Compound & Symmetry & System & Method & Remark & Result \\
\hline
Si0.5Ge0.5(100)-(2×1), with one H on each dimer atom & - & band of the Si-H stretch of SiH bonded to Ge and two Si (mixed with the Si-H stretch of SiH bonded to two Ge and Si; Si-H stretch of SiH bonded to three Ge; one mode per cell), 1.2 nm² cell & rev-vdW-DF2 & one random arrangement of the alloy & vibrational frequency in the harmonic approximation 2078 cm^-1 \\
low-cristobalite SiO₂(101) (single-silanol coverage: 4.9 nm⁻²) & - & band of the O-H stretch of hydrogen-bonded OH bonded to Ge (the higher in wavenumber of 2 such; one mode per cell) at the reacting site after the step Ge-O-H* + Hf(NMe2)4 → Ge-O-Hf(NMe2)3* + HNMe2 (earlier: GeCl4 binds at O-H and loses Cl as HCl, then H2O replaces the grafted group's Cl with OH, releasing HCl (three times)), cell area 1.6 nm² & r2SCAN+rVV10 & such values missed their lab check in r2SCAN+rVV10; the product may have lower forms & vibrational frequency in the harmonic approximation 3407 cm^-1; harmonic frequency with H replaced by D 2482 cm^-1 \\
zircon-type hafnium(IV) silicate & - & phosphorus substituting for silicon next to boron substituting for silicon, charge 0, Cs symmetry, local vibrational mode: the 3rd highest of 6, in a phonon gap & r²SCAN & its lab check passed, but had no case like this & vibrational frequency in the harmonic approximation 817 cm^-1; harmonic LVM frequency for ¹⁰B instead of ¹¹B at the defect B site 847 cm^-1 \\
a-InGaZnO₄ terminated by OH at an areal density of 6.9 nm⁻² & - & band of the Ga-O stretch of OH bonded to Ga (one mode per cell) at the reacting site after the step O-H* + SiMe3(NMe2) → O-SiMe3* + HNMe2, cell area 1.2 nm² & rev-vdW-DF2 & such values missed their lab check in r2SCAN+rVV10; one small patch, and a learned potential made the glass; the product may have lower forms & vibrational frequency in the harmonic approximation 587 cm^-1 \\
carbon (C) & Fd-3m, #227 & carbon interstitial next to a carbon interstitial, charge -1, C1 symmetry, local vibrational mode: the 3rd highest of 9 found about its light atoms, mainly a stretch of C-C & PBEsol at r2SCAN's lattice & - & vibrational frequency in the harmonic approximation 1714 cm^-1 \\
bare Ru(0001) & - & band of the symmetric C-H stretch of CH3 bonded to C (2 modes per cell) at the reacting site after the step ZnEt2 → ZnEt* + Et*, 1.0 nm² cell & r2SCAN+rVV10 & such values missed their lab check in r2SCAN+rVV10; the product may have lower forms & harmonic band position averaged over modes with intensities as weights 2987 cm^-1; band position with Morse anharmonic correction 2854 cm^-1; harmonic frequency with H replaced by D 2146 cm^-1 \\
β-Si₃N₄(0001) with 6.0 NH₂/nm² and 6.0 NH/nm² & - & band of the antisymmetric N-H stretch of NH2 bonded to Hf (the lower in wavenumber of 2 such; one mode per cell) at the reacting site after the step N-H* + N-Hf(NH2)3* → (N)2Hf(NH2)2* + NH3 (earlier: HfCl4 binds at N-H and loses Cl as HCl, then NH3 replaces the grafted group's Cl with NH2, releasing HCl (three times)), cell area 1.5 nm² & rev-vdW-DF2 & such values missed their lab check in r2SCAN+rVV10; the product may have lower forms & vibrational frequency in the harmonic approximation 3434 cm^-1 \\
o-hafnium(IV) oxide & Pca2₁, #29 & hydrogen interstitial defect next to titanium substituting for hafnium, charge -3, C1 symmetry, local vibrational mode: the 3rd highest of 3 & HSE06 at r2SCAN's lattice & - & vibrational frequency in the harmonic approximation 1091 cm^-1 \\
Ir(111) with no preadsorbed species & - & band of the bend of IrH bonded to 9 Ir (the lower in wavenumber of 2 such; one mode per cell) at the reacting site before the step Me* + H* → CH4 (earlier: CH4 dissociates at a bond to H), cell area 1.0 nm² & rev-vdW-DF2 & such values missed their lab check in r2SCAN+rVV10 & vibrational frequency in the harmonic approximation 385 cm^-1 \\
hexagonal lanthanum sesquioxide & P-3m1, #164 & strontium substituting for lanthanum next to nitrogen substituting for oxygen, charge +3, at a 4-fold site of O, C1 but nearly Cs symmetry, local vibrational mode: the 2nd highest of 3, an asymmetric O-N-O stretch & RPBE at r2SCAN's lattice & its lab check passed, but had no case like this & vibrational frequency in the harmonic approximation 856 cm^-1 \\
cubic Y2O3 & Ia-3 & vacancy of O next to interstitial H, charge +1, C1 symmetry, local vibrational mode: the 2nd highest of 3 & RPBE at r2SCAN's lattice & the H fills the vacancy & vibrational frequency in the harmonic approximation 858 cm^-1 \\
3C-SiC & F-43m & P on Si's site next to interstitial H, 3C polytype, charge 0, C3v symmetry, local vibrational mode: the 4th highest of 4 found about its light atoms, mostly of atoms other than the defect's H and P, in a phonon gap & r²SCAN & its lab check passed, but had no case like this; the defect has a further local mode, which wasn't calculated & vibrational frequency in the harmonic approximation 687 cm^-1; harmonic frequency with ¹³C replacing one ¹²C atom 1.90 Å from the defect's P 671 cm^-1 \\
bare Ta(110) & - & band of the symmetric Ta-C stretch of CH bonded to two C and two Ta (mixed with the skeletal bend at CH bonded to two C and two Ta; the higher in wavenumber of 2 such; one mode per cell) at the reacting site after the step RuCp2 → Ru(C5H5)* + C5H5*, 1.2 nm² cell & r2SCAN+rVV10 & such values missed their lab check in r2SCAN+rVV10; the product may have lower forms & vibrational frequency in the harmonic approximation 402 cm^-1; harmonic frequency with H replaced by D 389 cm^-1 \\
rhombohedral LaAlO3 & R-3c & N on O's site next to N on O's site, charge +1, C1 symmetry, local vibrational mode: the only one found about its light atoms, mainly a stretch of N-N & r²SCAN & its lab check passed, but had no case like this & vibrational frequency in the harmonic approximation 1033 cm^-1; vibrational frequency in the harmonic approximation with both defect N atoms labeled as ¹⁵N rather than ¹⁴N 999 cm^-1 \\
w-aluminium nitride & - & hydrogen interstitial defect next to calcium substituting for aluminum, charge 0, Cs symmetry, local vibrational mode: the 3rd highest of 3, a bend or wag of H across its bond to N & PBEsol at r2SCAN's lattice & - & vibrational frequency in the harmonic approximation 975 cm^-1 \\
Mo(110) with no preadsorbed species & - & band of the umbrella of CH3 bonded to three Mo (mixed with the antisymmetric deformation of CH3 bonded to three Mo; one mode per cell) at the reacting site before the step Me* + H* → CH4 (earlier: CH4 dissociates at a bond to H), cell area 1.1 nm² & PBEsol & such values missed their lab check in r2SCAN+rVV10 & vibrational frequency in the harmonic approximation 1188 cm^-1 \\